Calculated properties

1. aluminum nitride, (001)-cut slab, about 10 Å thick, with B for the outermost Al: LDA DOS within ~0.2 eV of E_F 0.101 states/eV per atom
2. Hf3ZrCN [Amm2], (010) surface, 11.3 Å film: r²SCAN DOS within ~0.2 eV of E_F 0.646 states/eV per atom
3. rhombohedral LaY(10-10) surface [R-3m, #166], 6.4 Å film: PBE DOS within ~0.2 eV of E_F 2.005 states/eV per atom
4. WGeSi, (001) film, about 12 Å thick ({101} on the underlying tetragonal axes), with Ta for the outermost Ge: PBE DOS within ~0.2 eV of E_F 0.451 states/eV per atom
5. monoclinic Bi2Sb2Se3Te3 [Pm, #6], nanosheet, 2 layers: HSEsol calculated lowest direct bandgap 0.789 eV
6. CoCuAl2 [P4/mmm]: r²SCAN net magnetization 0.14 μ_B/atom
7. Au2Al, (001) film, about 9 Å thick: PBEsol electron work function 4.82 eV
8. monoclinic Ru3Co4(100) surface [C2/m, #12], 4.1 Å film: r²SCAN (remark: doubtful: it includes the strain energy of another functional's geometry) surface formation energy 2.86 J m-2
9. trigonal In6N5P [P3m1, #156], substitutional tin impurity at the indium site (Sn_In) (site 1 of 6), 16.7% Sn: PBEsol lattice parameter a 3.611 Å, lattice constant c 18.10 Å, avg. dopant–NN distance 2.151 Å, volumetric strain based on volume per atom 0.914 %
10. pyrite-type platinum diantimonide [Pa-3, #205], substitutional cobalt impurity at the platinum site (Co_Pt), 1 in 8: PET-OMat-S (machine-learned potential) substitutional energy 1.13 eV
11. monoclinic In2GeSiO7 [Cm, #8]: SevenNet-0 (machine-learned potential) ΔE_f -1.97 eV/atom
12. Ga2AlAs3 [Imm2], (100) surface, 4.0 Å film: HSE06@PBE VBM depth below vacuum 5.76 eV